Calculated properties

compound & symmetry & case & functional & result \\
\hline
Ta$_2$Sn$_2$S$_7$Se & P3m1 & at 2 GPa & TM & D(E) averaged from about 0.4 eV below to about 0.4 eV above E$_F$ 0.295 states/eV per atom \\
sodium thiochromite & P$\bar{3}$m1 & on the lattice of NaRhS2 & r2SCAN+SOC & calculated electronic band gap 1.68 eV \\